First-principles data

## NaSrSbCl6 (space group P312), on the lattice of NaCaSbCl6
DFT (PBEsol) results
Debye temperature derived from elastic moduli: 173.6 K

## KSbTe2 (space group R3m)
DFT (PBEsol) results
Debye temperature derived from elastic moduli: 177.6 K

## TiPdGe (space group Pnma)
DFT (PBEsol) results
Debye temperature derived from elastic moduli: 412.4 K

## Y2ZnAl (space group P4/mmm)
r2SCAN meta-GGA results
Debye temperature derived from elastic moduli: 344.7 K

## RuW3Ni2Cu2Al8 (space group Fmmm)
HSE06 hybrid DFT results
Debye temperature derived from elastic moduli: 406.0 K

## MgYNO (space group Pca21), on the lattice of MgLaNO
r2SCAN meta-GGA results
Debye temperature derived from elastic moduli: 406.9 K

## Rb2MgCl2Br2 (space group I4/mmm)
optPBE-vdW results
Debye temperature derived from elastic moduli: 182.9 K

## KInCl3 (space group R-3)
N12 results
Debye temperature derived from elastic moduli: 138.6 K

## PtAu4Cu3 (space group Pmmm)
DFT (PBEsol) results
Debye temperature derived from elastic moduli: 220.9 K

## molybdenum diphosphide (space group C2/m)
DFT (PBEsol) results
Debye temperature derived from elastic moduli: 618.5 K

## ZrZnPbAl (space group Pmmm)
DFT-LDA results
Debye temperature derived from elastic moduli: 268.9 K

## uranium monobismuthide (space group Pm-3m)
r2SCAN meta-GGA results
Debye temperature derived from elastic moduli: 142.0 K

## RbLiTeBr4Cl2 (space group C2), on the lattice of CsLiTeBr4Cl2
DFT (PBEsol) results
Debye temperature derived from elastic moduli: 110.1 K

## niggliite (PtSn)
AM05 results
Debye temperature derived from elastic moduli: 217.7 K

## Sr2SnTe3 (space group P-3m1)
HSE06 hybrid DFT results
Debye temperature derived from elastic moduli: 207.9 K

## Np (space group Pnma)
DFT (PBEsol) results
Debye temperature derived from elastic moduli: 301.8 K
measured: Debye temperature = 163 K (298 K, calorimetric)